Calculated properties

orthorhombic F4 Mn1 Zn1 in Pnc2 by PBEsol (remark: not the ground state) → max. atomic spin moment ms 4.315 μB
(112̄0) trigonal Cd2 Pb1 S1 Te2 surface in P3m1, slab thickness = 7.0 Å by PBEsol → calculated Eg (direct) 1.703 eV
monoclinic CaGe₂O₅, Cu_Ge defect (4-fold site), 1 out of 8 by HSE06 → calculated largest Eg near the Fermi energy 2.152 eV, calculated energy gap between occupied and unoccupied states 1.652 eV, total spin moment ms of the cell 3 μB, max. atomic spin moment ms 1.012 μB
PdPt3Te5Se3 in R3 by PBEsol → E_form -0.3 eV per atom
tetragonal Ge3 In1 in I4/mmm by r²SCAN-L (remark: doubtful: the cell and its end members may not have kept one structure) → ΔE_mix vs. I4/mmm In and I4/mmm Ge 16.77 meV atom⁻¹
BaSrPtZn in R3m by SevenNet-0 (machine-learned potential) → isotropic shear modulus μ (Hill approximation) 3.25 GPa, VRH-averaged elastic modulus E 9.16 GPa, c11 30.28 GPa, c12 23.00 GPa, c13 7.35 GPa, c33 23.64 GPa
monoclinic N2 O1 Zr2 in C2/m, V_N⁰ defect (5-fold site), 30-atom supercell, elemental reference states by r²SCAN+rVV10 → ΔEf 4.1 eV
W2MoReS8 in Imm2 by r²SCAN+SOC → density of states within about 0.4 eV of the Fermi energy 0.231 states/eV per atom
La2AlSi in Amm2, (010) surface, 6.7 Å film by PET-OMAD-S (machine-learned potential) → γ_surf 0.9 J/m2
tetragonal Al1 Cd2 Li1 Se4 in I4̄, V_Al⁰ defect, 40-atom supercell, elemental reference states by SevenNet-0 (machine-learned potential) → ΔEf 4.5 eV
(110) orthorhombic In3 Mg4 surface in Immm, slab thickness = 7.8 Å by PBEsol → γ_surf 0.5 J/m2
(100) tetragonal Ga5 P4 Sb1 surface in I4̄, slab thickness = 8.8 Å by HSE06 → CBM depth below vacuum 3.4 eV
S1 Sb2 Te2, two-dimensional crystal by TASK (remark: doubtful) → ionization energy 5.6 eV
CoGa2 in Fddd, Ni substituting for Co, 1 in 12 by HSE06 → density of states within about 0.4 eV of the Fermi energy 0.330 states/eV per atom
rhombohedral Au2 Sn3 in R3̄c, Cd_Au defect, 1 out of 12 by PBEsol → density of states within about 0.4 eV of the Fermi energy 0.438 states/eV per atom
Mo1 Ni1 Ru1, (010) slab, with a thickness of about 8 Å, orientation given in the ordered crystal's own axes by BEEF-vdW → density of states within about 0.2 eV of the Fermi energy 1.119 states/eV per atom